[r²SCAN-D4//ωB97X-D3(BJ)] gas-phase dissociative ionization e⁻ + Si(OMe)3(StBu) → Si(OMe)2(StBu) + OCH3⁺ (rearranged) + 2 e⁻ (remark: not checked against measurements): thermochemical threshold energy at 0 K = 12.25 eV
[transition-state theory on rev-vdW-DF2//r²SCAN+rVV10] bare Cu(111), reaction HfCl4 → HfCl3* + Cl* at a full inhibitor layer of butylphosphonic acid (bound by BuPO3H2 → PC4H10O3* + ½ H2; 5.4 per nm²), 1.48 nm² cell, gas at 10 Pa (remark: not checked against measurements; from a constrained structure, not a true saddle; the final products' energy is unknown; the inhibitors move aside, over an unknown barrier; the top may be a constrained point on the way into the layer; with estimated vibrations): log10 of the net rate per site in s⁻¹, ignoring competing reactions (150 °C) = -37.8, log10 of the net rate per site in s⁻¹, ignoring competing reactions (250 °C) = -30.5, log10 of the net rate per site in s⁻¹, ignoring competing reactions (350 °C) = -25.5
[LDA] wurtzite Al0.75Sc0.25N with Ge on 12.5% of the cation sites and compensating vacancies on 4.17% of the cation sites, stress-free, one quasi-random Al28Sc12Ge6N48 cell, uniform polarization reversal through the layered hexagonal structure (remark: not checked against measurements): switching barrier = 113.3 meV per formula unit, energy of the reversed state relative to the start, with the dopants left in place = 8.0 meV per formula unit, spontaneous polarization (half the charge switched along c) = 113.1 μC/cm²
[r²SCAN] an extra Cu atom in amorphous W36Si14N50, relaxed from the largest voids, mean over sites (remark: not checked against measurements; a learned potential made the glass; the glass settled further at some sites): solution energy (against bulk Cu) = 0.49 eV
[r²SCAN] monoclinic ZrO2 in P21/c, interstitial carbon atom (C_i), charge +2: Bader charge of O (one atom 3.3 Å from the defect's centre) = -1.35 e, Bader charge of Zr (mean over 2 atoms 3.3 Å from the defect's centre) = 2.66 e, Bader charge of O (one atom 3.4 Å from the defect's centre) = -1.36 e, Bader charge of O (one atom 4.2 Å from the defect's centre) = -1.34 e, Bader charge of O (one atom 4.4 Å from the defect's centre) = -1.33 e
[detailed balance with unit sticking on rev-vdW-DF2] NH3(ads) on IrSi(011) (b < a < c setting) with outermost Si layer (remark: this method missed its lab check on binding energies): log10 of the desorption rate constant in s⁻¹ (200 °C) = 3.1, log10 of the desorption rate constant in s⁻¹ (300 °C) = 5.2, log10 of the desorption rate constant in s⁻¹ (400 °C) = 6.7
[rev-vdW-DF2] reaction Hf(N(CH3)2)(NH2)* → Hf(HN(CH3)2)(NH)* on Hf/N-terminated HfN(100) (remark: this method missed its lab check; the program warned about an electronic state): activation barrier from the adsorbed reactant = 2.08 eV
[r²SCAN+rVV10] bare Ru(0001), surface Ru atom (bonded to 9 Ru, and to C and Ru of the adsorbate; level with the adsorbate-free surface's top heavy atom) beside reacted Ru(EtCp)2 (split into C14H16Ru (on Ru) and 2 × H (on Ru)), coverage 0.99 per nm² (remark: other products may be lower): shortest bond length Ru-Ru = 2.61 Å, longest bond length Ru-Ru = 2.76 Å, bond length Ru-C (to the adsorbate) = 2.43 Å, bond length Ru-Ru (to the adsorbate) = 2.92 Å
[rev-vdW-DF2] Cl at the coincidence interface of Cu(111) with two sheets of graphene, one solute atom per 0.66 nm², matched at 12:13 surface cells, rotated by 16.1°, graphene strained by -1.5% and -1.5% (remark: the same calculation in r2SCAN missed its lab check; an idealized interface, with no sites tried inside the graphene): Rice-Wang change in the work of separation per solute atom (negative if embrittling) (solute on the graphene fracture surface) = 1.22 eV
[r²SCAN-D4//ωB97X-D3(BJ)] fragmentation of gaseous SiF3(OH) into SiF3 and OH⁻ upon electron capture (remark: not checked against measurements): thermochemical threshold energy at 0 K = 4.09 eV
[r²SCAN] O vacancy occupied by a single H atom in amorphous In-Ga-Zn-O (In:Ga:Zn = 2:3:1), charge -1, with H bonded to In at 1.81 Å, In at 2.23 Å, and 2.49 Å from the nearest O (remark: a learned potential made the glass; this method's wavenumbers just missed their lab check): highest harmonic wavenumber of H = 1455 cm-1, Bader charge of H = -0.41 e
[r²SCAN+rVV10] one In atom on suspended single-layer 1H-MoS2 with one O substituting for S on the upper side, at the transition state for passing through: shortest In-Mo distance = 2.44 Å, deformation energy of the sheet = 7.64 eV
[r²SCAN+rVV10] a regular Al-O bond near the interface of amorphous HfO2 on amorphous Al2O3, 0.3 Å into the amorphous Al2O3 from interface 2, total charge 0, reaction: Al-O + H2O → Al-OH + H-O (remark: one path at one site in one model; not checked against measurements): energy of the initial state relative to the neutral site alone and H2O in the gas = -0.28 eV, energy of the transition state relative to the neutral site alone and H2O in the gas = 0.63 eV, energy of the final state relative to the neutral site alone and H2O in the gas = 0.55 eV
[HSE06 on r²SCAN+rVV10 geometries] charge-compensated Sr-doped tetragonal ZrO2 (P42/nmc) with Sr on 3.12% of cation sites and vacancies on 1.56% of O sites, clamped to the polar phase's (001) plane at -2% biaxial strain, in its own lowest orientation, one quasi-random Zr31SrO63 cell (remark: not checked against measurements): calculated band gap (counting any defect levels) = 5.46 eV
[r²SCAN+rVV10//rev-vdW-DF2] cyclo[CH(SiH2)CHCHCHCH]* → cyclo[CH(SiH)CHCHCHCH]* + H* on Si-terminated PtSi(011) (b < a < c) (remark: not checked against measurements): reaction energy (each species adsorbed separately) = -0.34 eV
[scalar-relativistic CCSD(T)] an isolated pair of neutral Fe and Rb atoms, lowest electronic state found, relative to the separate atoms (remark: not checked against measurements): interaction energy (1.4 Å apart) = 19.63 eV, interaction energy (1.8 Å apart) = 4.294 eV, interaction energy (2 Å apart) = 2.090 eV, interaction energy (2.2 Å apart) = 1.018 eV, interaction energy (2.4 Å apart) = 0.432 eV, interaction energy (2.6 Å apart) = 0.097 eV
[HISS] alpha-Al2O3 in R-3c, substitutional bromine on the oxygen site (Br_O), net spin 1 μB at charge +2 and 0 μB at charge +1, in a metastable form at charge +1 (remark: one charge is never the lowest (negative U); such values missed their lab check): emission width at 0 K (electron capture at charge +2) = 0.75 eV
[r²SCAN + defect scattering theory] Al3Ni in Pnma, chlorine displaced off-center from the aluminum lattice site, the 8d Al site (remark: not checked against measurements): residual resistivity in the dilute limit (averaged over directions) = 37.6 μΩ cm per at.%, residual resistivity in the dilute limit (along a) = 41.6 μΩ cm per at.%, residual resistivity in the dilute limit (along b) = 28.9 μΩ cm per at.%, residual resistivity in the dilute limit (along c) = 42.3 μΩ cm per at.%
[optB88-vdW//rev-vdW-DF2] decomposition of surface-bound MoCl5 to surface-bound MoCl4 and Cl on Mo(110) with 6.2 coadsorbed O atoms per nm², 1.12 nm² cell (remark: the same calculation in rev-vdW-DF2 missed its lab check on clean surfaces' barriers; the saddle has no imaginary mode on a rigid slab; the layer rearranges into a higher form than its reference, and a lower one may exist; the clean surface's value is doubtful): energy of the transition state less that on the clean surface, both relative to the gas = 1.14 eV
[HSE06-D3(BJ)//r²SCAN+rVV10] OH-terminated wz-CoO(0001), 5.7 bridge-bonded OH per nm², a model for cobalt's native oxide, reaction OH* + aniline → NHPh* + H2O, 1.40 nm² cell (remark: not checked against measurements): reaction energy (from the separated reactants to the adsorbed products) = -0.84 eV, reaction energy (from the separated reactants to the separated products) = 0.11 eV, desorption energy of the gaseous product = 0.95 eV
[HSE06-D3//r²SCAN+rVV10] Ge(100)-(2×1) with one H on each dimer atom and adsorbed ClF3, coverage 0.78 per nm², reacted: split into FCl (on H) and 2 × F (on Ge), 2 Cl-F bonds opened (remark: not checked against measurements; other products may be lower): reactive adsorption energy from the gas (negative if exothermic) = -5.12 eV
[HSE06 on r²SCAN geometries] amorphous Ga2O3, O atom (neighbours Ga at 1.85 Å (which has 4 O), Ga at 1.88 Å (4 O), Ga at 1.92 Å (4 O); 3.63 Å from the defect) at an O vacancy holding one H (charge 0; as H on metal; the missing O was bonded to 3 Ga; nearest metals Ga at 1.7 Å, Ga at 1.9 Å, Ga at 2.1 Å, Ga at 2.8 Å and Ga at 3.1 Å) (remark: a learned potential made the glass; this form is never the stable one in HSE06): net s spin on the atom (in its PAW sphere) = 0.013 electrons, net p spin on the atom (in its PAW sphere) = 0.051 electrons
[PW6B95-D3(BJ)//ωB97X-D3(BJ)] gas-phase oxidative addition Pt(CH3)2(cod) + NH3 → PtH(CH3)2(NH2)(cod), cod: 1,5-cyclooctadiene (remark: the same calculation in ωB97M-V missed its lab check on transition metals' reaction enthalpies; the path may end in a higher isomer of the product): reaction enthalpy at 298 K = 136.4 kJ/mol
[HSE06] parkerite-type Rh3Bi2S2, r2SCAN structure, axes c < b < a: mean Fermi velocity = 5.16 ×10⁵ m/s